Simulation summary

compound	symmetry	system	method	remark	result
bare C54-TiSi2(001)	-	Mo atom (bonded to 5 Cl, and to 2 Si and 2 Ti of the surface) of intact adsorbed MoCl5, coverage 0.64 per nm²	PBEsol ΔSCF on r2SCAN+rVV10 geometries	its lab check passed, but had no case like this; the thin slab distorts; the surface is metastable, as it has a lower form; its calibration, in a metal, may not carry over; at best metastable, as a reacted form is lower; about the mean of a spin-split line; less sure for a transition metal in a compound	BE(Mo 3d5/2) relative to the Fermi edge with single-line experimental calibration 228.08 eV
uncovered (0001) surface of the hexagonal phase of La₂O₃	-	ordered monolayer of the amine C8H19N (R-NH2 → RNH2*, R = octyl), surface density 3.74 molecules per nm², 2 in each cell	BEEF-vdW on rev-vdW-DF2 geometries	this kind of calculation missed its lab check; such changes were mostly too negative	ΔΦ (vacuum level shift, no band bending) -1.15 eV
ferroelectric orthorhombic HfO₂	-	Mg–Si complex (Mg_Hf–Si_Hf), charge -1, spin 1/2, about C1 symmetry, nucleus: Hf with 7 O at 2.05 to 2.32 Å, 3.45 Å from the atom with the most spin	r2SCAN on HSE06 geometries	this charge is never the stable one; the electron may be partly the host's own; the isotropic part lacks core polarization	isotropic component of the ¹⁷⁷Hf hyperfine tensor -6.64 MHz; dipolar ¹⁷⁷Hf hyperfine coupling constant T (A∥ = a_iso + 2T) 0.15 MHz
Ga7AlAs8	F-43m	Pb on Ga's site, an ordered alloy, on the 4a site with 4 As neighbours at a mean 2.46 Å	DD-RSH-CAM	a charge may not be stable; this method missed its lab check on levels	emission FWHM at 300 K for hole capture in charge state 0 0.21 eV